Simulation summary

Calculations on the S_{Si}–S_{Si} pair in c-Si (charge +1, spin 1/2, about D3d symmetry, nucleus: Si with 4 Si at 2.35 to 2.36 Å, 3.86 Å from the atom with the most spin, mean of 6 alike) with PBEsol on HSE06 geometries (remark: probably depends on the cell's size; sensitive to the k-mesh) yield a N↑ − N↓ in the atom's Voronoi cell of 0.006 electrons.
Calculations on the Ta_{Hf}–Sr_{Hf} pair in HfO₂ in Pca2₁ (charge 0, spin 1/2, about C1 symmetry, nucleus: Hf with 7 O at 2.03 to 2.27 Å, 4.0 Å from the atom with the most spin) with HSE06 hybrid DFT (remark: this charge is never the stable one; the electron may be partly the host's own) yield a N↑ − N↓ in the atom's Voronoi cell of 0.008 electrons, a N_p↑ − N_p↓ in the atom's PAW sphere of 0.002 electrons and an atomic d spin population ρ_d (PAW sphere) of 0.004 electrons.
Calculations on the Ag_{Ti} defect in antiferrodistortive SrTiO₃ (charge -2, spin 1/2, about Ci symmetry, nucleus: Ti with 6 O at 1.84 to 2.01 Å, 3.89 Å from the atom with the most spin, mean of 2 alike) with HSE06 hybrid DFT (remark: some of the distortion may be the host's own) yield a N↑ − N↓ in the atom's Voronoi cell of 0.020 electrons, a N_s↑ − N_s↓ in the atom's PAW sphere of 0.003 electrons, a N_p↑ − N_p↓ in the atom's PAW sphere of 0.005 electrons and an atomic d spin population ρ_d (PAW sphere) of 0.019 electrons.
With HSE06 hybrid DFT, we obtain for the Re_{Si} defect in 4H-SiC in P6₃mc (4H polytype, charge 0, spin 1/2, on the hexagonal site of Si, about Cs symmetry, nucleus: Si with 4 C at 1.88 to 1.89 Å, 3.13 Å from the atom with the most spin) (remark: a mean over unlike nuclei or directions) a N↑ − N↓ in the atom's Voronoi cell of 0.018 electrons, a N_s↑ − N_s↓ in the atom's PAW sphere of 0.006 electrons, a N_p↑ − N_p↓ in the atom's PAW sphere of 0.009 electrons and an atomic d spin population ρ_d (PAW sphere) of 0.001 electrons.
With HSE06 hybrid DFT, we obtain for F on O's site next to N on O's site in rutile SnO2 in P42/mnm (charge +1, spin 1/2, about C2v symmetry, nucleus: F with 3 Sn at 2.16 to 2.24 Å, part of the defect, 2.66 Å from the atom with the most spin) a N↑ − N↓ in the atom's Voronoi cell of -0.003 electrons and a N_p↑ − N_p↓ in the atom's PAW sphere of -0.002 electrons.
Calculations on the Sn_{C}–Be_{C} pair in C in Fd-3m (charge +1, spin 1/2, about Cs symmetry, nucleus: C with 3 C at 1.52 to 1.56 Å, 1 Be at 1.70 Å and 1 Sn at 2.25 Å, 3.11 Å from the atom with the most spin, mean of 2 alike) with r2SCAN on HSE06 geometries yield a N↑ − N↓ in the atom's Voronoi cell of 0.070 electrons.
With DD-PBE0 on HSE06 geometries, we obtain for the Co_{Si} defect in sinoite (Si₂N₂O) (charge -2, spin 3/2, about C1 symmetry, nucleus: Si with 1 O at 1.64 Å and 3 N at 1.65 to 1.75 Å, 3.16 Å from the atom with the most spin) a N↑ − N↓ in the atom's Voronoi cell of 0.006 electrons.
Calculations on the Cu_{Ge} defect in Ge-I (at the measured lattice, charge -1, spin 1, about C3v symmetry, nucleus: Ge with 4 Ge at 2.45 to 2.46 Å, 3.96 Å from the atom with the most spin, mean of 6 alike) with PBEsol on HSE06 geometries (remark: the ground state is unsure; probably depends on the cell's size; sensitive to the k-mesh) yield a N↑ − N↓ in the atom's Voronoi cell of 0.038 electrons.
With PBEsol on HSE06 geometries, we obtain for the Hf_{Si}–Ge_{Si} pair in β-Si₃N₄ (charge -1, spin 1/2, about C1 symmetry, nucleus: Si with 4 N at 1.68 to 1.78 Å, 2.89 Å from the atom with the most spin, the lower in isotropic coupling's size of 2 such) (remark: this charge is never the stable one) a N↑ − N↓ in the atom's Voronoi cell of 0.104 electrons.
With DD-PBE0 on HSE06 geometries, we obtain for the V_{O}–Al_{Zr} pair in ordered Hf₀.₅Zr₀.₅O₂ in Pc (polar orthorhombic phase, Hf and Zr in alternate (001) planes, charge 0, spin 1/2, on the O site with 2 Hf and 2 Zr at a mean 2.19 Å, about C1 symmetry, nucleus: Zr with 6 O at 2.04 to 2.24 Å, with the most spin) a N↑ − N↓ in the atom's Voronoi cell of 0.347 electrons.
Calculations on the Y_{Ge}–F_{O} pair in α-quartz GeO₂ in P3₁21 (charge +1, spin 1/2, about C1 symmetry, nucleus: Y with 5 O at 2.00 to 2.76 Å and 1 F at 2.19 Å, part of the defect, 2.63 Å from the atom with the most spin) with PBEsol on HSE06 geometries yield a N↑ − N↓ in the atom's Voronoi cell of -0.006 electrons.
Calculations on the Zn_{Ga}–Mg_{Ga} pair in zincblende GaP (charge -1, spin 1/2, about Cs symmetry, nucleus: P with 4 Ga at 2.35 to 2.37 Å, 3.73 Å from the atom with the most spin, mean of 2 alike) with r2SCAN on HSE06 geometries (remark: probably depends on the cell's size) yield a N↑ − N↓ in the atom's Voronoi cell of 0.028 electrons.